compound & space group & functional & result \\
\hline
monoclinic Rb$_{2}$PuHfTe$_{4}$ & P2/m & r2SCAN+rVV10 & unscreened plasma frequency 1.48 eV; rms electron group velocity at E$_{F}$ 2.46 ×10⁵ m/s; product of electrical resistivity ρ and carrier mean free path λ 63.1 ×10⁻¹⁶ Ω m²; smallest intraband plasma frequency 0.12 eV; maximum Drude plasma frequency 1.98 eV; ρ × λ (best axis) 37.5 ×10⁻¹⁶ Ω m² \\
Cs4NaU3O12 & Im-3m & DFT-r2SCAN & unscreened plasma frequency 0.65 eV; rms electron group velocity at E$_{F}$ 0.68 ×10⁵ m/s; product of electrical resistivity ρ and carrier mean free path λ 90.1 ×10⁻¹⁶ Ω m²; degree of spin polarization of the current -99 % \\
monoclinic Y$_{2}$Mo$_{2}$Ge$_{2}$C & C2/m & DFT-r2SCAN & unscreened plasma frequency 2.68 eV; rms electron group velocity at E$_{F}$ 4.53 ×10⁵ m/s; product of electrical resistivity ρ and carrier mean free path λ 33.3 ×10⁻¹⁶ Ω m²; smallest intraband plasma frequency 2.34 eV; maximum Drude plasma frequency 3.01 eV; ρ × λ (best axis) 26.7 ×10⁻¹⁶ Ω m² \\
tetragonal BaCuAuSn$_{2}$ & I-4m2 & DFT-r2SCAN & unscreened plasma frequency 5.06 eV; rms electron group velocity at E$_{F}$ 8.24 ×10⁵ m/s; product of electrical resistivity ρ and carrier mean free path λ 16.2 ×10⁻¹⁶ Ω m²; smallest intraband plasma frequency 4.88 eV; maximum Drude plasma frequency 5.39 eV; ρ × λ (best axis) 15.8 ×10⁻¹⁶ Ω m² \\